| Compound | Method | Remark | E_seg relative to the most stable bulk Cu site (negative = bound) [eV] |
|---|---|---|---|
| magnesium diffusion along the Σ=5 (001) twist boundary of face-centred cubic Cu | RPBE | the same calculation in r2SCAN missed its lab check | -0.41 |